Rh(acac)* → Rh(CH3C(O)CHC(CH2)O)* + H* on Rh(100), acac: acetylacetonate by r²SCAN+rVV10//rev-vdW-DF2 (remark: this method puts whole depositions too far uphill) → reaction energy at infinite separation of the adsorbed species -0.46 eV
HCOOH* → HCOO* + H* on Ir(211) at an hfac precoverage of 1.6 nm⁻², 1.82 nm² cell, hfac: hexafluoroacetylacetonate by optB88-vdW//rev-vdW-DF2 (remark: not checked against measurements) → reaction energy at infinite separation of the adsorbed species -0.82 eV